DFT results

formula, symmetry, case, theory, remark, result
VSn2TaTe5Se3, Pm, -, rev-vdW-DF2, -, mean density of states in a window of roughly ±0.4 eV centred on E_F 0.530 states/eV per atom
trigonal Al8 Mo1 Ni1 Ti2, No. 156, -, DFT-r2SCAN, -, ρ 4.323 g/cm^3; nearest-neighbor distance averaged over all atoms 2.548 Å; a-axis lattice constant 5.134 Å; lattice constant c 7.846 Å; mean interatomic distance between titanium and its 16 nearest neighbouring atoms 2.943 Å
cubic N1 Ni6 Pd2 (111), No. 225, thickness t = 4.2 Å, r²SCAN+rVV10, -, surface formation energy 2.2 J/m²
cubic Laves phase TaCr2, -, "Sn at the Ta position (Sn_Ta), 1 out of 8", DFT-r2SCAN, -, mean density of states in a window of roughly ±0.4 eV centred on E_F 0.816 states/eV per atom
hexagonal As1 Hf2 (10-10), No. 189, thickness t = 6.2 Å, TASK, -, E_vac − E_F 3.4 eV
tetragonal Ir1 Ni2 Rh1 (100), No. 119, thickness t = 5.4 Å, DFT-PBEsol, -, surface formation energy 2.9 J/m²
monoclinic Ga2 In1 Se1 Te2, No. 8, "2D slab, 2-layer slab", PET-MAD-S 1.6+D3(BJ) (machine-learned potential), -, cleavage energy 0.3 J/m²
NbTi2C3, P-3m1, "(10-10) surface, 10.7 Å film", HSE12, -, mean density of states in a window of roughly ±0.2 eV centred on E_F 0.147 states/eV per atom
Ti2Al, P-62m, "(10-10) surface, 4.3 Å film", SG4, -, E_vac − E_F 3.4 eV
rhombohedral In4 P1 Sb3 (11-20), No. 160, thickness t = 9.0 Å, DFT-r2SCAN, -, electron affinity 3.8 eV
monoclinic Ag3 Rb1 Se2, No. 12, "neutral Se self-interstitial (Se_i), 36-atom host supercell, chemical potentials taken from the elemental phases", DFT-PBEsol, -, formation enthalpy 1.3 eV
orthorhombic Ir2 Sb2 Ta1 Y1 (100), No. 31, thickness t = 11.2 Å, DFT-HSE06, -, ionization potential 4.1 eV
cubic Cu1 Sb1 Sn1, No. 216, "Ni at the Cu position (Ni_Cu), 1 out of 8", DFT-r2SCAN, doubtful, substitutional energy -0.5 eV
monoclinic Cs1 Ga1 O2, No. 12, -, DFT-r2SCAN, -, bulk modulus B 112 GPa
tetragonal Cl4 K1 Tl1, No. 88, -, PET-OMAD-S (machine-learned potential), -, bulk modulus B 13 GPa
triclinic Cs1 Hg2 Se1 Te3 Tl1, No. 1, -, CAM-B3LYP, -, median photon energy of the optical transitions 7.036 eV
Ca4Mg3, R-3, "neutral Ca-on-Mg antisite, 28-atom cell", DFT (LDA), -, mean density of states in a window of roughly ±0.4 eV centred on E_F 0.910 states/eV per atom
tetragonal Co4 Fe1 Ga3, No. 123, "Os at the Fe position (Os_Fe), 1 out of 4", DFT-PBEsol, doubtful, net spin magnetic moment per cell 19.37 μ_B
MgAg2SiS4, I-42m, "(100) surface, 13.7 Å film", DFT-HSE06, -, electron affinity 4.7 eV
Cs1 H1 Se1, -, "(100) surface slab, thickness: approx. 10 Å, indexing: ordered cell", DFT-r2SCAN, -, calculated VBM–CBM gap 3.1 eV
monoclinic Bi2 Cl2 Mg1 Mn1 S4, No. 12, -, PET-OMat-S (machine-learned potential), not the ground state, wavenumber of the lowest-lying optical phonon at the Brillouin zone centre (negative if imaginary) 34.42 cm⁻¹
LaYIn6, P-6m2, -, OFR2, -, mean density of states in a window of roughly ±0.4 eV centred on E_F 0.397 states/eV per atom
InGaAsP, P1, -, r²SCAN+D4, -, "E_mix (ref. InGaP2 and InGaAs2, both Cmmm) 3.539 meV per atom"
rhombohedral Ge5 Si1, No. 155, "neutral Si self-interstitial (Si_i), 48-site supercell, μ_Ge at the Ge-rich limit", DFT-HSE06, doubtful: it includes the strain energy of another functional's geometry, formation enthalpy 4.0 eV